MgGeO2 in Cm by HSE06@PBE → calculated Eg 2.15 eV